{"compound": "near-interface Si vacancy, SiO2 on relaxed (001) Si0.75Ge0.25", "system": "3.8 Å into the Si0.75Ge0.25 from interface 1, at a site bonded to 1 Ge + 3 Si", "method": "TASK", "remark": "one site in one model; shallow levels aren't counted; includes a wider rearrangement of the stack; the defect moves or rebonds away from this site", "stable charge state q for E_F anywhere in the Si0.75Ge0.25 band gap [e]": 0.00}
{"compound": "amorphous In2O3", "system": "O atom (neighbours In at 2.12 Å (which has 5 O), In at 2.13 Å (5 O), In at 2.16 Å (4 O); 2.64 Å from the defect) at interstitial H (charge -1; as H on metal; nearest metals In at 1.9 Å, In at 2.0 Å, In at 2.8 Å, In at 3.0 Å and In at 3.3 Å)", "method": "HSE06 on r²SCAN geometries", "remark": "such values missed their lab check; a learned potential made the glass; usually not the lowest form at this charge", "¹⁷O C_Q [MHz]": 4.69, "asymmetry η_Q of the quadrupole coupling tensor": 0.77}
{"compound": "H3PO4-facilitated water attack on cluster-modeled SiO2 (Si(OH)3-OSi(OSiH3)3) with Si-O bond rupture in an aqueous medium", "system": "3 further explicit waters, etchant at 1 mol/L, associative path", "method": "PBE0-D3(BJ)/SMD//B3LYP-D4", "remark": "this method missed its lab check; the change with temperature is unreliable", "lg(k/s⁻¹) per bond from Eyring theory at 80 °C and c(etchant) = 1 mol/L": 1.3, "lg(k/s⁻¹) per bond from Eyring theory at 160 °C and c(etchant) = 1 mol/L": 1.4}
{"compound": "amorphous oxide of Ga and Zn in the atomic ratio 2:1", "system": "Ga atom (with a share of the trapped electrons; neighbours O at 1.86, 1.94 and 1.95 Å; nearest metal Ga at 2.53 Å; 1.42 Å from the defect) at an O vacancy with one H 2.6 Å away (charge -1; as H on metal; the missing O was bonded to 3 Ga; the metals nearest to the vacant site are Ga at 1.4 Å, Ga at 1.6 Å, Ga at 2.2 Å, Ga at 3.4 Å and Zn at 3.4 Å)", "method": "LAK ΔSCF on r²SCAN geometries", "remark": "not checked against measurements; a learned potential made the glass; metals trap two of the electrons; without the cell's charged background, about 0.2 eV higher per unit of positive charge", "Ga 2p XPS binding energy shift vs. the mean over Ga atoms in the defect-free film [eV]": -0.49}
{"compound": "Si/Ti-terminated Ti5Si3(0001) with one Si atom 2.6 Å below the surface replaced by Sn", "method": "rev-vdW-DF2", "vertical position of Sn above the clean surface's outermost atoms [angstrom]": -2.53, "Sn displacement from the ideal lattice site [angstrom]": 0.05, "d_min(Sn–Ti) [angstrom]": 2.68, "d_min(Sn–Si) [angstrom]": 3.02, "q_Bader(Sn) [e]": -1.33, "maximum host-atom displacement [angstrom]": 0.19}
{"compound": "monoclinic ZrO2", "space_group": "P21/c", "system": "Sn on Zr's site, charge -1, spin 1/2, about C1 symmetry, nucleus: O with 2 Zr at 2.01 to 2.12 Å and 1 Sn at 2.07 Å, 2.07 Å from the atom with the most spin", "method": "PBEsol on HSE06 geometries", "remark": "this charge is never the stable one", "isotropic ¹⁷O hyperfine constant A_iso [MHz]": -55.0, "¹⁷O anisotropic HFCC A_aniso (A∥ = A_iso + 2A_aniso) [MHz]": -8.86, "¹⁷O nuclear quadrupole coupling e²Qq/h [MHz]": -2.08, "site spin magnetisation (Voronoi-cell integration) [electrons]": 0.062}
{"compound": "O vacancy near the interface of nitrided SiO2 on 4H-SiC(11-20)", "system": "5.3 Å into the amorphous SiO2 from interface 1, at a site bonded to 2 Si", "method": "TASK", "remark": "one site in one model; the same calculation in HSE06 missed its lab check", "effective Hubbard correlation energy U of the defect at charge +1 [eV]": -0.66}
{"compound": "ordered Hf0.5Zr0.5O2", "space_group": "Pc", "system": "hafnium vacancy, net spin 0 μB at charge -2 and 1 μB at charge -3, in a metastable form at charge -3", "method": "DFT-HSE06", "remark": "a lower electronic state was found; one charge is never the lowest (negative U); such values missed their lab check", "E(q = -2, R_eq of q = -3) − E(q = -2, R_eq of q = -2) [eV]": 2.85}